S4 Sb1 Sc6 [P21/m, #11] by r2SCAN meta-GGA -> lattice parameter a 3.766 Å, b lattice parameter 18.68 Å, c lattice constant 6.342 Å
Au12 In1 Mg3 [P4/mmm, #123] by r2SCAN meta-GGA -> lattice parameter a 4.099 Å, c lattice constant 16.73 Å
Ca2 In4 N1 O7 [P1, #1], middle pair by DFT (PBEsol) -> lattice parameter a 5.594 Å, b lattice parameter 6.434 Å, c lattice constant 10.82 Å, shortest N–N distance 3.217 Å
Ag1 Cu3 P4 Sr2 [C222, #21], Mn_Cu defect (5-fold site), 1 in 9 by r2SCAN meta-GGA -> lattice parameter a 5.984 Å, b lattice parameter 6.003 Å, c lattice constant 9.794 Å, mean dopant-site bond length (CN = 5) 2.236 Å, volume change per atom -0.282 %
B20 iron monosilicide by r2SCAN meta-GGA -> lattice parameter a 4.403 Å; vs measured: a = 4.48 Å (fersilicite)
Hf4SnSe8Te2 [P3m1], Br substituting for Te (site 1 of 2), 1 in 6 by r2SCAN+D3(BJ) -> lattice parameter a 3.796 Å, c lattice constant 31.70 Å, mean dopant-site bond length (CN = 3) 2.810 Å, volume change per atom -0.610 %
L21 MnFe2Si, Nb_Si defect, 1 in 8 by DFT (PBEsol) -> lattice parameter a 5.563 Å, mean dopant-site bond length (CN = 8) 2.478 Å, volume change per atom 2.354 %
Cl4 Fr2 Mn1 [I4/mmm, #139], S_Cl defect (next to 1 Mn), 1 in 16 by HSE06 hybrid DFT -> lattice parameter a 5.218 Å, c lattice constant 17.27 Å, average distance from the impurity site to its closest neighbour 2.271 Å, volume change per atom -0.547 %
In3 Mg5 Sr2 [P-4m2, #115] by r2SCAN meta-GGA -> lattice parameter a 4.678 Å, c lattice constant 13.12 Å
RbTlBr3 [R-3], Hg substituting for Tl (site 1 of 2), 1 in 6 by r2SCAN meta-GGA -> lattice parameter a 8.197 Å, c lattice constant 19.30 Å, mean dopant-site bond length (CN = 6) 2.807 Å, volume change per atom -2.851 %
A15 Nb3Au, Zr_Au defect, 12.5% Zr by r2SCAN meta-GGA -> lattice parameter a 5.236 Å, mean dopant-site bond length (CN = 12) 2.953 Å, volume change per atom 1.112 %
Cu1 Rh2 Sc3 [P2/m, #10] by r2SCAN meta-GGA -> lattice parameter a 4.591 Å, b lattice parameter 3.185 Å, c lattice constant 7.260 Å, D_calc 6.658 g/cm^3, average nearest-neighbor distance 2.786 Å, average distance between Rh and its 8 nearest neighbours 2.791 Å
Pb3 S1 Se5 Sn3 [P3m1, #156], Sb_Sn defect (site 2 of 3), 1 in 12 by r2SCAN meta-GGA -> lattice parameter a 4.312 Å, c lattice constant 21.03 Å, mean dopant-site bond length (CN = 6) 2.909 Å, volume change per atom 0.213 %
Pt5 Rh1 V2 [Pbam, #55], Pd_Pt defect (site 1 of 3), 1 in 20 by r2SCAN meta-GGA (remark: doubtful) -> lattice parameter a 5.494 Å, b lattice parameter 11.00 Å, c lattice constant 3.857 Å, mean dopant-site bond length (CN = 12) 2.744 Å, volume change per atom -0.069 %
Al2 Fe2 Ir2 Mn1 Ti1 [P-4m2, #115], Ru_Fe defect, 1 in 8 by DFT (PBEsol) -> lattice parameter a 4.163 Å, c lattice constant 5.879 Å, mean dopant-site bond length (CN = 14) 2.738 Å, volume change per atom 0.845 %
Bi3 Sb3 Se2 Te7 [P3m1, #156], P_Te defect (site 3 of 7), 1 in 21 by r2SCAN+D3(BJ) -> lattice parameter a 4.257 Å, c lattice constant 30.45 Å, mean dopant-site bond length (CN = 3) 2.702 Å, volume change per atom -2.041 %